r²SCAN gives Mn₂FePt₉ (P3̄m1, #164) an elastic stiffness c13 of 154.7 GPa, an elastic stiffness c33 of 391.9 GPa, an elastic stiffness c44 of 82.04 GPa, a largest local spin magnetic moment μ_spin of 4.144 μ_B, a Hill-averaged Poisson ratio of 0.324 and a longitudinal sound velocity v_l (polycrystalline) of 4.492 km/s.

HISS gives B₃AlP₂Sb₂ (P3m1, #156) an elastic stiffness c13 of 36.38 GPa, an elastic stiffness c33 of 309.7 GPa, an elastic stiffness c44 of 73.87 GPa, a Hill-averaged Poisson ratio of 0.190, a Vickers hardness H_V from an empirical formula of 13.94 GPa and a longitudinal sound velocity v_l (polycrystalline) of 7.300 km/s.

rVV10 gives Sn₃S₅Se (P31m, #157) an elastic stiffness c13 of 17.31 GPa, an elastic stiffness c33 of 32.35 GPa, an elastic stiffness c44 of 9.90 GPa and a Hill-averaged Poisson ratio of 0.266.

GGA-PBEsol predicts that Hf₂NiAu (P4mm, #99) has an elastic stiffness c13 of 128.3 GPa, an elastic stiffness c33 of 216.5 GPa, an elastic stiffness c44 of 78.67 GPa, a free-carrier plasma energy averaged over all directions of 4.147 eV, an in-plane Drude plasma frequency of 4.242 eV and a free-carrier plasma energy in the c direction of 3.950 eV.

rVV10 predicts that BaBi2O4 (R-3m) has an elastic stiffness c13 of 34.99 GPa, an elastic stiffness c33 of 71.83 GPa, an elastic stiffness c44 of 11.46 GPa and a Hill-averaged Poisson ratio of 0.402.

rev-vdW-DF2 gives Sn₃SSe₅ (P3m1, #156) an elastic stiffness c13 of 18.83 GPa, an elastic stiffness c33 of 28.17 GPa, an elastic stiffness c44 of 9.91 GPa and a Hill-averaged Poisson ratio of 0.268.

GGA-PBEsol gives CaPbSSe (R3m) an elastic stiffness c13 of 42.17 GPa, an elastic stiffness c33 of 89.58 GPa, an elastic stiffness c44 of 45.58 GPa, a Hill-averaged Poisson ratio of 0.260, a longitudinal sound velocity v_l (polycrystalline) of 4.130 km/s and a polycrystalline transverse sound velocity of 2.351 km/s.

GGA-PBEsol predicts that KN₃ (R3̄m, #166) has an elastic stiffness c13 of 15.88 GPa, an elastic stiffness c33 of 50.05 GPa, an elastic stiffness c44 of 2.98 GPa, a Hill-averaged Poisson ratio of 0.377, a longitudinal sound velocity v_l (polycrystalline) of 3.804 km/s and a polycrystalline transverse sound velocity of 1.693 km/s.

GGA-PBEsol gives Zn₅S₄Te (I4̄m2, #119) an elastic stiffness c13 of 57.85 GPa, an elastic stiffness c33 of 94.49 GPa, an elastic stiffness c44 of 41.58 GPa, a Hill-averaged Poisson ratio of 0.308, a longitudinal sound velocity v_l (polycrystalline) of 4.934 km/s and a polycrystalline transverse sound velocity of 2.599 km/s.

GGA-PBEsol predicts that Hg₂Mg₄S₃Se₃ (P3m1, #156) has an elastic stiffness c13 of 37.05 GPa, an elastic stiffness c33 of 80.14 GPa, an elastic stiffness c44 of 13.53 GPa, a Hill-averaged Poisson ratio of 0.366, a longitudinal sound velocity v_l (polycrystalline) of 4.019 km/s and a polycrystalline transverse sound velocity of 1.849 km/s.

HSE gives TiZn2Si (P4/mmm) an elastic stiffness c13 of 66.38 GPa, an elastic stiffness c33 of 217.5 GPa, an elastic stiffness c44 of 84.80 GPa, a Hill-averaged Poisson ratio of 0.230, a longitudinal sound velocity v_l (polycrystalline) of 6.203 km/s and a polycrystalline transverse sound velocity of 3.674 km/s.

vdW-DF predicts that RbScSe₂ (R3̄m, #166) has an elastic stiffness c13 of 22.40 GPa, an elastic stiffness c33 of 76.63 GPa, an elastic stiffness c44 of 25.63 GPa, a Hill-averaged Poisson ratio of 0.239, a longitudinal sound velocity v_l (polycrystalline) of 4.239 km/s and a polycrystalline transverse sound velocity of 2.482 km/s.